Calculated properties

We ran HSE06 on MgNi2O3 in C2/m (remark: doubtful: two programs disagree under PBEsol) and found that its formation energy is -2.0 eV atom⁻¹.

We ran r²SCAN on Zr4NiSi4 in C2/m and found that its formation energy is -1.0 eV atom⁻¹.

When Ta4VFe5 in P4/mmm is calculated with r²SCAN (remark: doubtful), the formation energy is 0.0 eV atom⁻¹.

When Co2PdFe9 in P4/mmm is calculated with vdW-DF2 (remark: doubtful: it includes the strain energy of another functional's geometry), the formation energy is 0.1 eV atom⁻¹.